Simulation summary

MoSi7C8 (space group P3m1)
functional: PBEsol+DMFT
largest paramagnetic-state d-shell local moment at long times: 0.131 Bohr magnetons
maximum instantaneous local moment of a d shell: 1.739 Bohr magnetons

cubic perovskite thallium manganese chloride (space group Pm-3m)
functional: PBEsol+DMFT
largest paramagnetic-state d-shell local moment at long times: 4.844 Bohr magnetons
maximum instantaneous local moment of a d shell: 4.859 Bohr magnetons

InMnMoC (space group P-3m1)
functional: PBEsol+DMFT
largest paramagnetic-state d-shell local moment at long times: 1.939 Bohr magnetons
maximum instantaneous local moment of a d shell: 2.624 Bohr magnetons

ZnNi2Mn (space group I4/mmm), (100) face, 5.6 Å slab
functional: PBEsol+DMFT
largest paramagnetic-state d-shell local moment at long times: 3.788 Bohr magnetons
maximum instantaneous local moment of a d shell: 3.880 Bohr magnetons

InFe7N2 (space group Fm-3m)
functional: PBEsol+DMFT
largest paramagnetic-state d-shell local moment at long times: 2.812 Bohr magnetons
maximum instantaneous local moment of a d shell: 2.950 Bohr magnetons

NbTaO5 (space group C2), O-site F (site 1 of 6), 1 of 30 replaced
functional: PBEsol+DMFT
largest paramagnetic-state d-shell local moment at long times: 0.819 Bohr magnetons
maximum instantaneous local moment of a d shell: 1.506 Bohr magnetons

ZnPd3Sc4 (space group P4/mmm)
functional: PBEsol+DMFT
largest paramagnetic-state d-shell local moment at long times: 0.015 Bohr magnetons
maximum instantaneous local moment of a d shell: 0.739 Bohr magnetons

Al2CuMo5 (space group P-4m2)
functional: PBEsol+DMFT
largest paramagnetic-state d-shell local moment at long times: 0.123 Bohr magnetons
maximum instantaneous local moment of a d shell: 1.808 Bohr magnetons

FeTa2K3O9 (space group P-3m1), neutral Fe on the Ta site, 30-atom simulation cell
functional: PBEsol+DMFT
largest paramagnetic-state d-shell local moment at long times: 3.252 Bohr magnetons
maximum instantaneous local moment of a d shell: 3.474 Bohr magnetons

MnGe4Se5 (space group I4), (100) face, 8.7 Å slab
functional: PBEsol+DMFT
largest paramagnetic-state d-shell local moment at long times: 4.789 Bohr magnetons
maximum instantaneous local moment of a d shell: 4.812 Bohr magnetons

Heusler Co2MnSi (space group Fm-3m)
functional: PBEsol+DMFT
largest paramagnetic-state d-shell local moment at long times: 3.304 Bohr magnetons
maximum instantaneous local moment of a d shell: 3.502 Bohr magnetons

CuBa2O2F2 (space group I4/mmm)
functional: PBEsol+DMFT
largest paramagnetic-state d-shell local moment at long times: 0.782 Bohr magnetons
maximum instantaneous local moment of a d shell: 0.910 Bohr magnetons

L12 Cu3Pt, Pt-site Nb, 1 of 8 replaced
functional: PBEsol+DMFT
largest paramagnetic-state d-shell local moment at long times: 0.310 Bohr magnetons
maximum instantaneous local moment of a d shell: 1.819 Bohr magnetons

Cu2Sb-type MnAlGe (space group P4/nmm), Si substituting for Ge, 1 in 8
functional: PBEsol+DMFT
largest paramagnetic-state d-shell local moment at long times: 1.883 Bohr magnetons
maximum instantaneous local moment of a d shell: 2.531 Bohr magnetons

TbTi2Ga4 (space group I4/mmm), (101) surface, 4.2 Å film
functional: PBEsol+DMFT
largest paramagnetic-state d-shell local moment at long times: 0.691 Bohr magnetons
maximum instantaneous local moment of a d shell: 1.726 Bohr magnetons
quasiparticle mass renormalization: 1.618

GaRuCrV (space group F-43m), (110) face, 8.4 Å slab
functional: PBEsol+DMFT
largest paramagnetic-state d-shell local moment at long times: 3.877 Bohr magnetons
maximum instantaneous local moment of a d shell: 4.046 Bohr magnetons

CoRb2F4 (space group I4/mmm), (001) face, 20.5 Å slab
functional: PBEsol+DMFT
largest paramagnetic-state d-shell local moment at long times: 2.932 Bohr magnetons
maximum instantaneous local moment of a d shell: 2.943 Bohr magnetons

cubic perovskite SrFeO3 (space group Pm-3m), Ga substituting for Fe, 1 in 7
functional: PBEsol+DMFT
largest paramagnetic-state d-shell local moment at long times: 3.587 Bohr magnetons
maximum instantaneous local moment of a d shell: 3.767 Bohr magnetons

Sn2Nb (space group I4/mmm)
functional: PBEsol+DMFT
largest paramagnetic-state d-shell local moment at long times: 0.108 Bohr magnetons
maximum instantaneous local moment of a d shell: 1.780 Bohr magnetons
quasiparticle mass renormalization: 1.112

AlRh8Mg4Si3 (space group Pm-3m)
functional: PBEsol+DMFT
largest paramagnetic-state d-shell local moment at long times: 0.010 Bohr magnetons
maximum instantaneous local moment of a d shell: 1.085 Bohr magnetons
quasiparticle mass renormalization: 1.071

InRuZr6Si (space group P-6)
functional: PBEsol+DMFT
largest paramagnetic-state d-shell local moment at long times: 0.032 Bohr magnetons
maximum instantaneous local moment of a d shell: 1.498 Bohr magnetons
quasiparticle mass renormalization: 1.010

GaNi9V2 (space group P4/mmm), Ga-site Si, 1 of 4 replaced
functional: PBEsol+DMFT
largest paramagnetic-state d-shell local moment at long times: 0.495 Bohr magnetons
maximum instantaneous local moment of a d shell: 1.922 Bohr magnetons

Mo3S2SeTe3 (space group Cm), In substituting for Mo (next to 1 S, 2 Se and 3 Te), 1 in 15
functional: PBEsol+DMFT
largest paramagnetic-state d-shell local moment at long times: 0.350 Bohr magnetons
maximum instantaneous local moment of a d shell: 1.802 Bohr magnetons

HfFe2Al (space group P4/mmm), Zr substituting for Hf, 25% Zr
functional: PBEsol+DMFT
largest paramagnetic-state d-shell local moment at long times: 0.463 Bohr magnetons
maximum instantaneous local moment of a d shell: 1.726 Bohr magnetons